Calculated properties

Compound & Method & Result \\
\hline
hexagonal WS2(0001)/orthorhombic KAuO2(001) interface & r2SCAN+rVV10 with HSE06 band edges & VBO (WS2 relative to KAuO2) 0.0766 eV; CBO (WS2 relative to KAuO2) -1.32 eV \\
Fm-3m ZrO2(111) on P63/mmc GaS(0001), fit 2 & r2SCAN+rVV10 with HSE06 band edges & VBO (ZrO2 relative to GaS) -1.85 eV; CBO (ZrO2 relative to GaS) 0.870 eV \\
tetragonal HgI2(001)/tetragonal SnO2(100) interface & r2SCAN+rVV10 with HSE06 band edges & VBO (HgI2 relative to SnO2) 2.55 eV; CBO (HgI2 relative to SnO2) 1.47 eV \\
tetragonal Ba2ZrO4(110)/tetragonal InGaSb2(100) [zincblende (110)] interface, lattice match 2 & r2SCAN+rVV10 with HSE06 band edges & VBO (Ba2ZrO4 relative to InGaSb2) -2.79 eV; CBO (Ba2ZrO4 relative to InGaSb2) 1.71 eV \\
P21/m TiS3(10-1) on Fd-3m Ge(111), fit 4 & r2SCAN+rVV10 with HSE06 band edges & VBO (TiS3 relative to Ge) -0.469 eV; CBO (TiS3 relative to Ge) -0.0537 eV \\
orthorhombic Sc2Se3(111)/rhombohedral CaCN2(01-12) interface, lattice match 2 & r2SCAN+rVV10 with HSE06 band edges & VBO (Sc2Se3 relative to CaCN2) 0.223 eV; CBO (Sc2Se3 relative to CaCN2) -3.38 eV \\
monoclinic Ag2ZnSiO4(010)/tetragonal SrO2(001) interface & r2SCAN+rVV10 with HSE06 band edges & VBO (Ag2ZnSiO4 relative to SrO2) 0.227 eV; CBO (Ag2ZnSiO4 relative to SrO2) -2.30 eV \\
cubic RbBr(110)/cubic AlP(110) interface, lattice match 2 & r2SCAN+rVV10 with HSE06 band edges & VBO (RbBr relative to AlP) -2.70 eV; CBO (RbBr relative to AlP) 0.399 eV \\
B1 MgO(100)/tetragonal Hg2GeSe4(001) interface & r2SCAN+rVV10 with HSE06 band edges & VBO (MgO relative to Hg2GeSe4) -0.998 eV; CBO (MgO relative to Hg2GeSe4) 4.57 eV \\
tetragonal CdGeAs2(101)/cuprite Cu2O(110) interface & r2SCAN+rVV10 with HSE06 band edges & VBO (CdGeAs2 relative to Cu2O) 0.335 eV; CBO (CdGeAs2 relative to Cu2O) -1.16 eV \\
tetragonal ZnF2(110)/cubic ZnS(110) interface & r2SCAN+rVV10 with HSE06 band edges & VBO (ZnF2 relative to ZnS) -3.17 eV; CBO (ZnF2 relative to ZnS) -0.418 eV \\
Fm-3m K2O(111) on Fm-3m Li2Te(111) & r2SCAN+rVV10 with HSE06 band edges & VBO (K2O relative to Li2Te) -0.862 eV; CBO (K2O relative to Li2Te) -0.567 eV \\
cubic BeS(110)/orthorhombic inverse perovskite Sr3SiO(010) interface, lattice match 3 & r2SCAN+rVV10 with HSE06 band edges & VBO (BeS relative to Sr3SiO) -3.45 eV; CBO (BeS relative to Sr3SiO) -0.0557 eV \\
cubic RbCl(100)/cubic Si(111) interface & r2SCAN+rVV10 with HSE06 band edges & VBO (RbCl relative to Si) -3.54 eV; CBO (RbCl relative to Si) 1.64 eV \\
hexagonal BeO(11-20)/cubic ScPtSb(110) interface & r2SCAN+rVV10 with HSE06 band edges & VBO (BeO relative to ScPtSb) -5.02 eV; CBO (BeO relative to ScPtSb) 3.79 eV \\
P4/nmm LaOF(100) on F-43m GaAs(110) & r2SCAN+rVV10 with HSE06 band edges & VBO (LaOF relative to GaAs) -3.41 eV; CBO (LaOF relative to GaAs) 1.67 eV \\